DFT results

With r2SCAN+rVV10, we obtain for chalcopyrite AlAgTe2 a B0 of 50 GPa.
Calculations on Sr2C3 (C2/m) with r2SCAN+rVV10 yield a formation enthalpy of -0.19 eV per atom.
With r2SCAN+rVV10, we obtain for monoclinic Y3S5 (P2_1/c) a formation enthalpy of -2.25 eV per atom.
Calculations on cubic MoTi3 (Pm-3n) with r2SCAN meta-GGA yield a formation enthalpy of 0.13 eV per atom.
Calculations on Sn3O4 (C2/m) with AFQMC on cohesion (against r2SCAN+rVV10) yield an AFQMC correction to the cohesive energy of -0.10 eV per atom.
Calculations on cubic AlNbMn2 (Fm-3m) (double counting: fixed, bands: pbesol, kelvin: 600) with PBEsol+DMFT at 600 K with a fixed double counting yield a percentage of magnetic-ion-derived states at the poorer edge of the DMFT gap Eg, reported as 0 if Eg is zero or set by a wide band of 0.00 %.
Calculations on triclinic Y8Si (P-1) with r2SCAN meta-GGA yield a ρ of 4.38 g/cm³, an energy relative to competing phases of 52 meV per atom, an atomisation energy per atom of 4.36 eV per atom and a total DOS at the Fermi energy of 0.71 per eV per atom.
Calculations on orthorhombic WCaSrO5 (P2_12_12_1) with r2SCAN meta-GGA yield a formation enthalpy of -2.98 eV per atom.
With r2SCAN meta-GGA, we obtain for CaMg(PO4)F (C2/c) a computed E_gap of 6.59 eV.
Calculations on monoclinic Ir2CaO5 (P2_1/m) with r2SCAN meta-GGA yield a ρ of 9.14 g/cm³, an energy relative to competing phases of 61 meV per atom, an atomisation energy per atom of 5.30 eV per atom and a total DOS at the Fermi energy of 0.30 per eV per atom.
With r2SCAN meta-GGA, we obtain for Fe3B5 (P21/m) a B0 of 233 GPa.
With r2SCAN meta-GGA, we obtain for spinel MgSc2Se4 (Fd-3m) a net spin moment of 0.00 μB per atom.
Calculations on trigonal Bi4SnCa4 (P3m1) with r2SCAN meta-GGA yield a volume per atom of 34.0 Å³/atom.
With r2SCAN meta-GGA, we obtain for LaAg5In2 (P1) a volume per atom of 21.3 Å³/atom.
Calculations on the (0 0 1) orthorhombic Al2CoFe surface (Imma) with r2SCAN meta-GGA yield a surface energy of 1.96 J/m2.
Calculations on rhombohedral Sn3Fe4Ba4Cs2O17 (R32) with HSE06 hybrid DFT yield a largest atomic magnetic moment of 3.70 Bohr magnetons, a spontaneous magnetization of 0.00 T and an energetic preference for ferromagnetism over the lowest-lying alternative ordering of -228 meV per magnetic atom.
Calculations on tetragonal PbCo (P4/nmm) with r2SCAN meta-GGA (remark: the magnetic order is undecided) yield a net spin moment of 0.89 μB per atom.
With r2SCAN meta-GGA, we obtain for monoclinic Ga2PdO5 (C2/c) a computed minimum vertical gap between the valence and conduction bands of 1.14 eV.
With r2SCAN meta-GGA, we obtain for orthorhombic Cu3BaO4 (Cmmm) a net spin moment of 0.00 μB per atom.
With r2SCAN+rVV10, we obtain for tetragonal BiAg5SeS3 (P4/mbm) a formation enthalpy of -0.13 eV per atom.
Calculations on cubic Fe2NbTi (Fm-3m) (double counting: fixed, bands: pbesol, kelvin: 600) with PBEsol+DMFT at 600 K with a fixed double counting, paramagnetic yield a PM-state E_gap (DMFT) of 0.0 eV, a DMFT mass enhancement of 1.71, a Sommerfeld parameter γ per f.u. in dynamical mean-field theory (DMFT) of 22.4 mJ/(mol K²), a largest long-lived local moment along one axis in paramagnetic DMFT of 0.52 Bohr magnetons and a maximum DMFT instantaneous local moment √⟨m_z²⟩ of 1.76 Bohr magnetons.
With r2SCAN meta-GGA, we obtain for orthorhombic SnZrGe2 (Imma) a ρ of 7.05 g/cm³, an energy relative to competing phases of 71 meV per atom, an atomisation energy per atom of 4.58 eV per atom and a total DOS at the Fermi energy of 0.33 per eV per atom.
Calculations on orthorhombic BiSn2In (Pmmn) (start: HSE06) with G0W0 from HSE06 with spin-orbit coupling yield an energy margin of the class assignment at the G0W0 level of 0.42 eV, an E_inv (G0W0, negative for inverted bands) of -1.21 eV and a persistent inversion energy in the single-shot GW approximation of -0.42 eV.
Calculations on orthorhombic MoCrLaN4 (Imm2) with r2SCAN meta-GGA yield a ρ of 6.62 g/cm³, an atomisation energy per atom of 5.52 eV per atom and a total DOS at the Fermi energy of 0.157 per eV per atom.